{"formula": "AlH2Cl(ads) → AlH2(ads) + Cl(ads) on Al-terminated RuAl(100)", "xc": "RPBE//rev-vdW-DF2", "remark": "this method puts whole depositions too far uphill", "reaction energy with each species adsorbed separately [eV]": 0.15}
{"formula": "O2(ads) on clean Ir(111)", "case": "coverage 0.98 per nm², intact", "xc": "rev-vdW-DF2", "remark": "the same calculation in r2SCAN+rVV10 missed its lab check", "binding energy to the surface (negative if bound) [eV]": -1.46}
{"formula": "amorphous SiO2 with 2.1 OSiMe3/nm² and 2.1 OH/nm²", "case": "band of the rock of CH3 bonded to Si (mixed with the bend of OH bonded to Si; antisymmetric Si-C stretch of CH3 bonded to Si; the highest in wavenumber of 3 such; 11 modes per cell), 1.5 nm² cell", "xc": "rev-vdW-DF2", "remark": "not checked against measurements; one small patch, and a learned potential made the glass", "IR intensity per cell with the field normal to the surface [km/mol]": 190}
{"formula": "amorphous Al2O3 between TiN(001) electrodes with 5.2 more O per nm²", "case": "interstitial O (3.2 Å into the electrode from the electrode's outer plane; nearest its centre are O at 0.0 Å, Ti at 1.9 Å and Ti at 1.9 Å) in a stack", "xc": "PBEsol on r2SCAN geometries", "remark": "atoms' shifts narrowly missed their lab check; one small model of the interface; the stack has a lower, rebuilt form", "change in N 1s binding energy on introducing the defect (initial-state model, 2-atom average at 3.4 Å from the defect centre) [eV]": 0.00, "change in N 1s binding energy on introducing the defect (initial-state model, 4-atom average at 3.5 Å from the defect centre) [eV]": 0.02, "change in Ti 2p binding energy on introducing the defect (initial-state model, 2-atom average at 3.5 Å from the defect centre) [eV]": 0.07}
{"formula": "Nb2Cl10 sublimation", "case": "molecular crystal, space group C2/m, 3 formula units per primitive cell", "xc": "rev-vdW-DF2", "remark": "this method missed its lab check on differences between like compounds; probably too high, as the crystal has no thermal expansion or disorder", "S_gas − S_solid at 298 K and 1 bar [J/(mol K)]": 209}
{"formula": "S at the coincidence interface of Ru(0001) with Al-terminated α-Al2O3(0001)", "case": "one solute atom per 0.76 nm², matched at 3:1 surface cells, rotated by 30°, Al2O3 strained by -1.6% and -1.6%", "xc": "DFT-r2SCAN", "remark": "not checked against measurements; an idealized interface, with no sites tried inside the Al2O3; the cell's two interfaces act on each other across the thin layer; a lower structure may exist", "surface segregation energy, substitutional solute in bulk Ru to the Ru fracture surface, negative if bound [eV]": -4.78}
{"formula": "clean W(110)", "case": "(cyclopentadienyl)tris(dimethylamido)hafnium adsorbed on a full inhibitor layer of 1-hexyne (bound by BuCCH → C6H9* + ½ H2; 5.4 per nm²), less one molecule per cell,, 1.48 nm² cell", "xc": "r2SCAN+rVV10", "remark": "not checked against measurements", "molecular adsorption energy (negative if bound) [eV]": -0.66}
{"formula": "free pair of neutral cesium and tungsten atoms", "case": "lowest electronic state found, relative to the separate atoms", "xc": "scalar-relativistic CCSD(T)", "remark": "not checked against measurements; lacks spin-orbit coupling, which matters here", "pair interaction energy at an interatomic distance of 2 Å [eV]": 5.504, "pair interaction energy at an interatomic distance of 2.2 Å [eV]": 2.033, "pair interaction energy at an interatomic distance of 2.4 Å [eV]": 0.417}
{"formula": "disilicon dinitride oxide (Si2N2O)", "sg": "Cmc21", "case": "Cu_Si defect, charge -2, spin 1/2, about C1 symmetry, nucleus: N with 2 Si at 1.65 Å and 1 Cu at 1.89 Å, 1.89 Å from the atom with the most spin", "xc": "DFT-HSE06", "nitrogen-14 hyperfine interaction tensor eigenvalue closest to zero [MHz]": 4.32, "nitrogen-14 hyperfine interaction tensor eigenvalue with the middle absolute value [MHz]": 5.08, "¹⁴N hyperfine A-tensor eigenvalue with the largest absolute value [MHz]": 15.5, "core contribution to A_iso(¹⁴N) [MHz]": -3.17}
{"formula": "gaseous ZrFCl", "case": "name: chlorofluorozirconium", "xc": "B2GP-PLYP-D3(BJ)//ωB97X-D3(BJ)", "remark": "not a one-electron transition, so may not be a spectrum's first strong band", "IP_vert [eV]": 7.39}
{"formula": "non-crystalline In-Ga oxide of metal composition In:Ga = 1:1", "case": "O atom (bonded to 2 In and 1 Ga at 1.88 to 2.14 Å), defect-free, quenched sample 3", "xc": "DFT-r2SCAN", "remark": "such values missed their lab check; a learned potential made the glass", "¹⁷O QCC (C_Q) [MHz]": 5.64, "electric field gradient asymmetry parameter": 0.33}
{"formula": "one Nb atom on free-standing graphene with a divacancy", "case": "where it lands", "xc": "r2SCAN+rVV10", "Bader effective charge of Nb, positive for electron loss [e]": 1.70, "Hirshfeld magnetic moment of Nb [μ_B]": 0.69, "M_tot [μ_B]": 1, "d_min(Nb–C) [Å]": 2.09}